Task: estimate the MACE-MPA-0 (machine-learned potential) result for ordered LiTa₀.₅Nb₀.₅Se₃ [R3, rhombohedral] (remark: without LO-TO splitting).
Answer: highest zone-center phonon frequency 276 cm⁻¹

Q: What does PET-MAD-S 1.6 (machine-learned potential) give for PbMgSe₂ [P3m1, trigonal] (remark: without LO-TO splitting)?
A: The highest zone-center phonon frequency is 273 cm⁻¹.

Task: estimate the MACE-MPA-0 (machine-learned potential) result for CuSnO₂ [I4mm, tetragonal] (remark: without LO-TO splitting).
Answer: highest zone-center phonon frequency 466 cm⁻¹

Task: estimate the DFT (PBEsol) result for ordered Si₀.₅Sn₀.₂₅Ge₀.₂₅O₂ [Cmm2, orthorhombic] (remark: without LO-TO splitting).
Answer: highest zone-center phonon frequency 865 cm⁻¹

Q: What does DFT (PBE) give for HfNiSi [F4̄3m, cubic] (remark: without LO-TO splitting)?
A: The highest zone-center phonon frequency is 297 cm⁻¹.

Task: estimate the DFT (PBEsol) result for KPb₂PCl₂ [P6̄m2, hexagonal] (P = 6 GPa) (remark: without LO-TO splitting).
Answer: highest zone-center phonon frequency 272 cm⁻¹

Q: What does DFT-LDA give for LiBiO₂ [R3̄m, rhombohedral] (remark: without LO-TO splitting)?
A: The highest zone-center phonon frequency is 423 cm⁻¹.

Task: estimate the DFT (PBEsol) result for wurtzite AlP [P6₃mc, hexagonal] (uniaxial [112̄0] strain of +3%, laterally clamped) (remark: without LO-TO splitting).
Answer: highest zone-center phonon frequency 418 cm⁻¹